Computed values

a free-standing (110) film of 8 cation layers cut from polar orthorhombic (Pca21) HfO2, polar axis c, with 1 NH3 taken up on each face per 36 Å² cell
functional: r2SCAN+rVV10
remark: not checked against measurements
average metal–NH2 bond length of surface μ_1-NH2: 2.09 Å
mean net Bader charge of NH2 attached to 1 cation at the surface: -0.62 e
mean metal–ligand bond length of surface OH species attached to 2 metal centres: 2.18 Å
Bader group charge averaged over surface OH species with 2-fold cation coordination: -0.71 e